When the reaction CH3CH2I* → C2H5* + I* on Mo(110) precovered with 5.3 Br per nm² (1.12 nm² cell) is calculated with RPBE//rev-vdW-DF2 (remark: the layer rearranges into a higher form than its reference, and a lower one may exist; any barrier to entering the layer is left out), the energy of the transition state relative to the gas-phase reactant is 0.80 eV.
We ran optB88-vdW//rev-vdW-DF2 on the reaction Ir(cod)(Cp)* → Ir(cod)* + (Cp)* on Ir(211) precovered with 7.7 O per nm² (1.82 nm² cell, cod: 1,5-cyclooctadiene) (remark: the same calculation in rev-vdW-DF2 missed its lab check on clean surfaces' barriers; any barrier to entering the layer is left out; DFT didn't follow the whole path) and found that its energy of the transition state relative to the gas-phase reactant is -1.30 eV.
When RhCl(CO)2* dissociation into RhCl(CO)* and CO* on Al-precovered Rh(111) (11.9 Al/nm²) (surface cell area 1.01 nm²) is calculated with rev-vdW-DF2 (remark: this method missed its lab check on clean surfaces' barriers; the search may have missed a lower arrangement of the layer), the energy of the transition state relative to the gas-phase reactant is -3.42 eV and the energy of the transition state less that on the clean surface, both relative to the gas is -0.13 eV.
When the reaction Ru(cymene)(tmm)* → Ru(cyclo[C(C(CH3)2)CHCHC(CH3)CHCH])(tmm)* + H* on Ru(0001) precovered with 10.1 H per nm² (1.59 nm² cell, cymene: p-cymene, tmm: trimethylenemethane) is calculated with optB88-vdW//rev-vdW-DF2 (remark: the same calculation in rev-vdW-DF2 missed its lab check on clean surfaces' barriers; the search may have missed a lower arrangement of the layer; any barrier to entering the layer is left out), the energy of the transition state relative to the gas-phase reactant is -1.06 eV.
We ran RPBE//rev-vdW-DF2 on the C54-TiSi2(111) surface step Si3H8(a) → SiH3SiHSiH3(a) + H(a) (Si-terminated, 3.7 N(CH3)2/nm² preadsorbed) (surface cell area 1.36 nm²) (remark: the layer rearranges into a higher form than its reference, and a lower one may exist; any barrier to entering the layer is left out) and found that its energy of the transition state relative to the gas-phase reactant is 1.80 eV.
When Cl transfer to the surface (WCl5* → WCl4* + Cl*) on the Si-terminated (112) slab of tetragonal WSi2 with a preadsorbed I layer of 5.6 atoms nm⁻² (surface cell area 1.24 nm²) is calculated with optB88-vdW//rev-vdW-DF2 (remark: the same calculation in rev-vdW-DF2 missed its lab check on clean surfaces' barriers; the layer has a lower arrangement that the search missed; the surface itself rearranges; the layer rearranges into a higher form than its reference, and a lower one may exist; may include a further rebuilding of the surface; any barrier to entering the layer is left out), the energy of the transition state relative to the gas-phase reactant is -0.42 eV.
We ran RPBE//rev-vdW-DF2 on SiH4* → SiH3* + H* on Si-terminated CoSi2(111) with 4.0 Cp nm⁻² preadsorbed (surface cell area 1.49 nm²) (remark: the layer has a lower arrangement that the search missed; the barrier may be too high, as the path starts above the reactants' lowest state; the saddle has no imaginary mode on a rigid slab; the layer rearranges into a higher form than its reference, and a lower one may exist; DFT didn't follow the whole path) and found that its energy of the transition state relative to the gas-phase reactant is 1.38 eV.
We ran optB88-vdW//rev-vdW-DF2 on the reaction Co(iPr-dad)2* → Co(CH3CH(CH3)NCHCNCH(CH3)CH3)(iPr-dad)* + H* on Co/Si-terminated CoSi(100) precovered with 2.6 CH3 per nm² (1.56 nm² cell, iPr-dad: 1,4-diisopropyl-1,4-diazabutadiene) (remark: the same calculation in rev-vdW-DF2 missed its lab check on clean surfaces' barriers; any barrier to entering the layer is left out) and found that its energy of the transition state relative to the gas-phase reactant is -1.27 eV.
We ran r2SCAN+rVV10//rev-vdW-DF2 on the reaction Cu(P(CH3)3)(acac)* → Cu(acac)* + P(CH3)3* on Al-terminated θ-CuAl2(001) precovered with 2.7 CH3CH(CH2)CH3 per nm² (1.83 nm² cell, acac: acetylacetonate) (remark: the same calculation in rev-vdW-DF2 missed its lab check on clean surfaces' barriers; the saddle has no imaginary mode on a rigid slab; the surface itself rearranges; the search may have missed a lower arrangement of the layer; further bonds break past the saddle) and found that its energy of the transition state relative to the gas-phase reactant is -3.14 eV.
When SiH2I2* → SiHI2* + H* on Ni/Si-terminated NiSi(111) with 2.6 preadsorbed PF3 per nm² (surface cell area 1.16 nm²) is calculated with r2SCAN+rVV10//rev-vdW-DF2 (remark: the same calculation in rev-vdW-DF2 missed its lab check on clean surfaces' barriers; the barrier may be too high, as the path starts above the reactants' lowest state; the layer rearranges into a higher form than its reference, and a lower one may exist; any barrier to entering the layer is left out), the energy of the transition state relative to the gas-phase reactant is 0.06 eV.
When SiH3Cl(ads) → SiH2Cl(ads) + H(ads) on Si-terminated IrSi(011), axes b < a < c, at an Cl precoverage of 8.9 nm⁻² (surface cell area 1.57 nm²) is calculated with RPBE//rev-vdW-DF2 (remark: the saddle has no imaginary mode on a rigid slab; any barrier to entering the layer is left out; DFT didn't follow the whole path), the energy of the transition state relative to the gas-phase reactant is 1.77 eV.
When Al(C2H5)3* → Al(C2H5)2* + C2H5* on Cl-precovered, Al-terminated RuAl(100) (5.6 Cl/nm²) (surface cell area 1.07 nm²) is calculated with r2SCAN+rVV10//rev-vdW-DF2 (remark: the same calculation in rev-vdW-DF2 missed its lab check on clean surfaces' barriers; the search may have missed a lower arrangement of the layer; any barrier to entering the layer is left out), the energy of the transition state relative to the gas-phase reactant is -1.57 eV.
We ran optB88-vdW//rev-vdW-DF2 on AlI3* dissociation to AlI2* and I* on the Al/Sc-terminated Al3Sc(111) surface at a preadsorbed Cl coverage of 8.6 nm⁻² (surface cell area 1.16 nm²) (remark: the same calculation in rev-vdW-DF2 missed its lab check on clean surfaces' barriers; the saddle has no imaginary mode on a rigid slab; any barrier to entering the layer is left out) and found that its energy of the transition state relative to the gas-phase reactant is 0.16 eV.
When the reaction HCl* → Cl* + H* on Si-terminated Mo3Si(110) precovered with 8.9 C per nm² (1.35 nm² cell) is calculated with r2SCAN+rVV10//rev-vdW-DF2 (remark: the same calculation in rev-vdW-DF2 missed its lab check on clean surfaces' barriers; the surface itself rearranges; may include a further rebuilding of the surface; any barrier to entering the layer is left out), the energy of the transition state relative to the gas-phase reactant is -0.12 eV.
We ran optB88-vdW//rev-vdW-DF2 on the elementary step Ta(CH3)3Cl2* → Ta(CH2)(CH3)2Cl2* + H* on the Si termination of TaSi2(10-12) at 7.9 nm⁻² Cl precoverage (surface cell area 1.53 nm²) (remark: the same calculation in rev-vdW-DF2 missed its lab check on clean surfaces' barriers; the surface itself rearranges; counts from the reactant's rearranged layer; the top may be too high, as its layer is in a higher form than the reactant's; may include a further rebuilding of the surface) and found that its energy of the transition state relative to the gas-phase reactant is 1.78 eV.
We ran optB88-vdW//rev-vdW-DF2 on the reaction HI* → H* + I* on Al-terminated γ-TiAl(110) precovered with 7.3 I per nm² (1.37 nm² cell) (remark: the same calculation in rev-vdW-DF2 missed its lab check on clean surfaces' barriers; the layer has a lower arrangement that the search missed; the surface itself rearranges; counts from the reactant's rearranged layer; the search may have missed a lower arrangement of the layer; may include a further rebuilding of the surface) and found that its energy of the transition state relative to the gas-phase reactant is 0.08 eV.
We ran r2SCAN+rVV10//rev-vdW-DF2 on the reaction Ni(CO)4* → Ni(CO)3* + CO* on Al/Ni-terminated NiAl(110) precovered with 5.3 CH3 per nm² (0.94 nm² cell) (remark: the same calculation in rev-vdW-DF2 missed its lab check on clean surfaces' barriers; any barrier to entering the layer is left out) and found that its energy of the transition state relative to the gas-phase reactant is -1.83 eV.
We ran RPBE//rev-vdW-DF2 on Si3H8* → SiH3SiH2SiH2* + H* on the Si-terminated tetragonal MoSi2(112) surface with 9.7 CO/nm² preadsorbed (surface cell area 1.24 nm²) (remark: the layer has a lower arrangement that the search missed; the surface itself rearranges; counts from the reactant's rearranged layer; the top may be too high, as its layer is in a higher form than the reactant's; may include a further rebuilding of the surface; any barrier to entering the layer is left out; the top lies below the separated reactants or products) and found that its energy of the transition state relative to the gas-phase reactant is 2.06 eV.